formula	space group	functional	result
LaIn2	No. 74	r2SCAN	⟨μ_spin(La)⟩ including induced moments 0.39 μ_B
infinite-layer CaCuO2	-	r2SCAN	⟨μ_spin(Cu)⟩ including induced moments 0.56 μ_B
Nb2FeIn	P4/mmm	r2SCAN	⟨μ_spin(Fe)⟩ including induced moments 1.56 μ_B
CuCrP2S6	No. 14	r2SCAN+rVV10	⟨μ_spin(Cr)⟩ including induced moments 3 μ_B